Simulation summary

Within DD-r²SCAN + one-dimensional multiphonon theory with HSE06 coupling, a zinc–hydrogen defect pair (Zn_{Al}–H_{i}) in α-Al2O3 (total spin moment of 1 μB in the +1 charge state and 0 μB in the 0 charge state) (remark: the carrier changes its orbital on the way; from an extrapolated curve; such values missed their lab check badly, and real capture can be far faster) is found to have a direct multiphonon hole capture cross-section at 300 K, charge state 0 of 3e-15 cm².
Within HSE06 + one-dimensional multiphonon theory, a silicon–vacancy defect pair (SiGa–VGa) in GaN (total spin moment of 1 μB in the -1 charge state and 0 μB in the -2 charge state) (remark: such values missed their lab check badly, and real capture can be far faster) is found to have a direct multiphonon-emission cross section for conduction-band electron capture at 300 K, q = -1 of 1.8e-20 cm², a direct multiphonon-emission cross section for conduction-band electron capture at 150 K, q = -1 of 3e-21 cm², a direct multiphonon-emission cross section for conduction-band electron capture at 450 K, q = -1 of 5.9e-20 cm², an electron trapping coefficient at 300 K via direct multiphonon emission, trap charge state -1 prior to capture of 4.8e-13 cm³/s and a thermal activation energy of σn near 300 K, electron capture at q = -1 of 0.07 eV.
Within HISS + one-dimensional multiphonon theory with HSE06 coupling, Ti on Al's site next to interstitial H in wurtzite AlN (P63mc) (net spin 1 μB at charge +1 and 0 μB at charge 0, in a metastable form at charge 0) (remark: one charge is never the lowest (negative U); a lower electronic state was found; such values missed their lab check badly, and real capture can be far faster) is found to have a direct multiphonon-emission cross section for conduction-band electron capture at 300 K, q = +1 of 3.5e-15 cm².
Within r²SCAN + one-dimensional multiphonon theory with HSE06 coupling, a gold–lithium defect pair (Au_{Si}–Li_{i}) in Si (total spin moment of 3 μB in the +1 charge state and 2 μB in the 0 charge state) (remark: the spin is unsure; a lower electronic state was found; from an extrapolated curve; such values missed their lab check badly, and real capture can be far faster) is found to have a direct multiphonon hole capture cross-section at 300 K, charge state 0 of 1.8e-14 cm².
Within HSE06 + one-dimensional multiphonon theory, an iron dopant on a silicon site (FeSi) in 4H-SiC (P63mc, no. 186) (at a hexagonal (h) Si lattice site, total spin moment 3 μB in the +1 charge state and 4 μB in the 0 charge state) (remark: the spin is unsure; from an extrapolated curve; such values missed their lab check badly, and real capture can be far faster) is found to have a direct multiphonon hole capture cross-section at 300 K, charge state 0 of 9.6e-15 cm², a direct multiphonon hole capture cross-section at 150 K, charge state 0 of 1.3e-14 cm², a direct multiphonon hole capture cross-section at 450 K, charge state 0 of 8.4e-15 cm², a direct multiphonon hole capture coefficient at 300 K for the defect in charge state 0 of 8.7e-08 cm³/s and an activation energy of the hole capture cross section near 300 K for charge state 0 of -0.01 eV.
Within HSE06 + one-dimensional multiphonon theory, a tungsten–hydrogen defect pair (W_{Hf}–H_{i}) in baddeleyite-type HfO2 (total magnetic moment 2 μB for q = -1 and 1 μB for q = -2, metastable configuration at q = -2) (remark: from an extrapolated curve; such values missed their lab check badly, and real capture can be far faster) is found to have a direct multiphonon-emission cross section for conduction-band electron capture at 300 K, q = -1 of 1.7e-20 cm², a direct multiphonon-emission cross section for conduction-band electron capture at 150 K, q = -1 of 3e-23 cm², a direct multiphonon-emission cross section for conduction-band electron capture at 450 K, q = -1 of 2.3e-19 cm², an electron trapping coefficient at 300 K via direct multiphonon emission, trap charge state -1 prior to capture of 1.5e-13 cm³/s and a thermal activation energy of σn near 300 K, electron capture at q = -1 of 0.19 eV.
Within DD-r²SCAN + one-dimensional multiphonon theory with HSE06 coupling, an aluminum–vacancy defect pair (AlZn–VIn) in InGaZnO4 (P2/m, no. 10) (cation-ordered structure, In site coordinated by 6 O, average distance 2.19 Å, total magnetic moment 1 μB for q = -1 and 0 μB for q = -2) (remark: such values missed their lab check badly, and real capture can be far faster) is found to have a direct multiphonon-emission cross section for conduction-band electron capture at 300 K, q = -1 of 9.8e-19 cm².
Interstitial H in h-BN (P63/mmc) (net spin 0 μB at charge +1 and 1 μB at charge 0) was studied in HISS + one-dimensional multiphonon theory with HSE06 coupling (remark: one charge is never the lowest (negative U); the carrier changes its orbital on the way; from an extrapolated curve; such values missed their lab check badly, and real capture can be far faster), where its direct multiphonon-emission cross section for conduction-band electron capture at 300 K, q = +1 equals 1.4e-14 cm².
Within HISS + one-dimensional multiphonon theory with HSE06 coupling, a bromine dopant on an oxygen site (BrO) in β-Ga2O3 (C2/m, no. 12) (on O bonded to 3 Ga at 1.91 Å on average, magnetization 1 μB per cell at charge +2 and 0 μB per cell at charge +1) (remark: one charge is never the lowest (negative U); the carrier changes its orbital on the way; the host also self-traps holes; from an extrapolated curve; the repulsion is overstated; such values missed their lab check badly, and real capture can be far faster) is found to have a direct multiphonon hole capture cross-section at 300 K, charge state +1 of 3.3e-20 cm².